Simulation summary

We ran rev-vdW-DF2 on a sheet of MoSeTe (C2/m) (2 layers) and found that its ionization energy is 5.16 eV.

When PbCdS$_{2}$ (R$\bar{3}$m, No. 166) is calculated with DFT (PBEsol), the a-axis length is 4.000 Å and the c is 19.54 Å.